Computed values

| Crystal | Case | Functional | Remark | Result |
|---|---|---|---|---|
| an isolated pair of neutral Be and Ga atoms | lowest electronic state found, relative to the separate atoms | scalar-relativistic PBE0 | not checked against measurements | E_int at R = 0.1 Å 8753.5 eV; E_int at R = 0.125 Å 6089.8 eV; E_int at R = 0.15 Å 4421.2 eV; E_int at R = 0.2 Å 2516.3 eV; E_int at R = 0.25 Å 1548.0 eV; E_int at R = 0.3 Å 1018.3 eV |
| single gas-phase pair of neutral S and Cd atoms | lowest electronic state found, relative to the separated-atom limit | scalar-relativistic PBE0 | not checked against measurements | E_int at R = 0.6 Å 818.8 eV; E_int at R = 0.7 Å 498.2 eV; E_int at R = 0.8 Å 296.9 eV; E_int at R = 0.9 Å 179.3 eV; E_int at R = 1 Å 111.5 eV; E_int at R = 1.1 Å 71.20 eV |
| single gas-phase pair of neutral S and In atoms | lowest electronic state found, relative to the separated-atom limit | scalar-relativistic LDA | not checked against measurements | E_int at R = 0.7 Å 503.4 eV; E_int at R = 0.8 Å 299.8 eV; E_int at R = 0.9 Å 182.5 eV; E_int at R = 1 Å 114.7 eV; E_int at R = 1.1 Å 73.79 eV; E_int at R = 1.2 Å 47.82 eV |
| an isolated pair of neutral Cs and Bi atoms | lowest electronic state found, relative to the separate atoms | scalar-relativistic CCSD(T) | not checked against measurements; lacks spin-orbit coupling, which matters here | E_int at R = 1.2 Å 182.2 eV; E_int at R = 1.3 Å 125.6 eV; E_int at R = 1.4 Å 87.97 eV; E_int at R = 1.5 Å 62.17 eV; E_int at R = 1.6 Å 44.10 eV; E_int at R = 1.8 Å 22.14 eV |
| single gas-phase pair of neutral In and Ir atoms | lowest electronic state found, relative to the separated-atom limit | scalar-relativistic LDA | not checked against measurements | E_int at R = 0.4 Å 8271.2 eV; E_int at R = 0.45 Å 5735.1 eV; E_int at R = 0.5 Å 4103.5 eV; E_int at R = 0.6 Å 2250.5 eV; E_int at R = 0.7 Å 1287.1 eV; E_int at R = 0.8 Å 753.4 eV |
| single gas-phase pair of neutral Br and Pb atoms | lowest electronic state found, relative to the separated-atom limit | scalar-relativistic ωB97M-V | not checked against measurements | E_int at R = 0.35 Å 9821.5 eV; E_int at R = 0.4 Å 6790.6 eV; E_int at R = 0.45 Å 4789.6 eV; E_int at R = 0.5 Å 3413.6 eV; E_int at R = 0.6 Å 1845.0 eV; E_int at R = 0.7 Å 1078.9 eV |
| single gas-phase pair of neutral Cr and Ge atoms | lowest electronic state found, relative to the separated-atom limit | scalar-relativistic CCSD(T) | not checked against measurements | E_int at R = 2 Å -0.315 eV; E_int at R = 2.2 Å -1.124 eV |
| single gas-phase pair of neutral Nb and Tl atoms | lowest electronic state found, relative to the separated-atom limit | scalar-relativistic MP2 | not checked against measurements; lacks spin-orbit coupling, which matters here | E_int at R = 1.8 Å 10.73 eV; E_int at R = 2 Å 3.697 eV; E_int at R = 2.2 Å 0.332 eV; E_int at R = 2.4 Å -1.106 eV; E_int at R = 2.6 Å -1.589 eV |
| single gas-phase pair of neutral Br and Rb atoms | lowest electronic state found, relative to the separated-atom limit | scalar-relativistic CCSD(T) | not checked against measurements | E_int at R = 0.6 Å 1139.8 eV; E_int at R = 0.7 Å 651.6 eV; E_int at R = 0.8 Å 402.9 eV; E_int at R = 0.9 Å 263.8 eV; E_int at R = 1 Å 178.3 eV; E_int at R = 1.1 Å 121.7 eV |
| an isolated pair of neutral V and Ge atoms | lowest electronic state found, relative to the separate atoms | scalar-relativistic CCSD(T) | not checked against measurements | E_int at R = 0.25 Å 7941.3 eV; E_int at R = 0.3 Å 5154.4 eV; E_int at R = 0.35 Å 3541.0 eV; E_int at R = 0.4 Å 2510.4 eV; E_int at R = 0.45 Å 1740.2 eV; E_int at R = 0.5 Å 1232.6 eV |
| single gas-phase pair of neutral Al and Os atoms | lowest electronic state found, relative to the separated-atom limit | scalar-relativistic LDA | not checked against measurements; lacks spin-orbit coupling, which matters here | E_int at R = 1.5 Å 8.932 eV; E_int at R = 1.6 Å 4.273 eV; E_int at R = 1.8 Å -1.215 eV; E_int at R = 2 Å -3.293 eV; E_int at R = 2.2 Å -3.752 eV |
| pair of neutral Kr atoms in vacuum | lowest electronic state found, relative to the separated-atom limit | scalar-relativistic r²SCAN | this method missed its lab check on noble gases' repulsion below 80 eV | E_int at R = 0.3 Å 8300.1 eV; E_int at R = 0.35 Å 5620.2 eV; E_int at R = 0.4 Å 3899.1 eV; E_int at R = 0.45 Å 2796.2 eV; E_int at R = 0.5 Å 2081.1 eV; E_int at R = 0.6 Å 1147.7 eV |
| single gas-phase pair of neutral B and Si atoms | lowest electronic state found, relative to the separated-atom limit | scalar-relativistic Hartree-Fock | not checked against measurements | E_int at R = 0.7 Å 80.67 eV; E_int at R = 0.8 Å 53.46 eV; E_int at R = 0.9 Å 36.51 eV; E_int at R = 1 Å 24.93 eV; E_int at R = 1.1 Å 16.63 eV; E_int at R = 1.2 Å 10.72 eV |
| single gas-phase pair of neutral N and Sc atoms | lowest electronic state found, relative to the separated-atom limit | scalar-relativistic MP2 | not checked against measurements | E_int at R = 0.1 Å 10773.8 eV; E_int at R = 0.125 Å 7560.7 eV; E_int at R = 0.15 Å 5571.3 eV; E_int at R = 0.2 Å 3275.7 eV; E_int at R = 0.25 Å 2053.0 eV; E_int at R = 0.3 Å 1357.3 eV |
| single gas-phase pair of neutral F and Tc atoms | lowest electronic state found, relative to the separated-atom limit | scalar-relativistic ωB97M-V | not checked against measurements | E_int at R = 0.2 Å 7365.3 eV; E_int at R = 0.25 Å 4589.5 eV; E_int at R = 0.3 Å 2988.2 eV; E_int at R = 0.35 Å 2032.1 eV; E_int at R = 0.4 Å 1438.6 eV; E_int at R = 0.45 Å 1050.7 eV |
| single gas-phase pair of neutral P and Co atoms | lowest electronic state found, relative to the separated-atom limit | scalar-relativistic ωB97M-V | not checked against measurements | E_int at R = 1.1 Å 32.92 eV; E_int at R = 1.2 Å 20.21 eV; E_int at R = 1.3 Å 11.81 eV; E_int at R = 1.4 Å 6.481 eV; E_int at R = 1.5 Å 3.144 eV; E_int at R = 1.6 Å 0.936 eV |